Calculated properties

titanium monosilicide on top of silicon(111), with segregated Sb was studied in DFT (r2SCAN), where its interface energy E_int equals 1.32 J/m².

palladium silicide on top of O-terminated diamond(111) was studied in DFT (r2SCAN), where its interface energy E_int equals -3.44 J/m².

ZrVSi on InAlP2(001) was studied in DFT (r2SCAN), where its interface energy E_int equals -0.96 J/m².

Within DFT (r2SCAN), Re2P on top of 3C-SiC(100) is found to have an interface energy E_int of 2.25 J/m².

Within DFT (r2SCAN), YCu5 on top of 4H-SiC(000-1) is found to have an interface energy E_int of 1.34 J/m².

Within DFT (r2SCAN), rhodium silicide on top of silicon(111), with segregated Ir is found to have an interface energy E_int of 0.44 J/m².

Within DFT (r2SCAN), NbAu2 on top of AlGaN2(10-10) is found to have an interface energy E_int of 1.43 J/m².

gadolinium monosilicide on top of silicon(100), with segregated Pt was studied in DFT (r2SCAN), where its interface energy E_int equals 0.48 J/m².

rhodium monoarsenide on top of gallium arsenide (100) was studied in DFT (r2SCAN), where its interface energy E_int equals 0.87 J/m².

Within DFT (r2SCAN), Y5Si3 on Si(111), with segregated P is found to have an interface energy E_int of -0.28 J/m².

Within DFT (r2SCAN), ScRh3 on top of gallium arsenide (100) is found to have an interface energy E_int of -0.08 J/m².

Within DFT (r2SCAN), Zr3Au on 3C-SiC(110) is found to have an interface energy E_int of 1.25 J/m².

Within DFT (r2SCAN), RuGa on top of silicon(111) is found to have an interface energy E_int of 0.02 J/m².

cobalt disilicide on top of silicon(100), with segregated Ag was studied in DFT (r2SCAN), where its interface energy E_int equals 1.32 J/m².

zirconium dodecaboride on top of AlGaN2(0001) was studied in DFT (r2SCAN), where its interface energy E_int equals 0.22 J/m².

lanthanum tristannide on top of germanium(110) was studied in DFT (r2SCAN), where its interface energy E_int equals 0.36 J/m².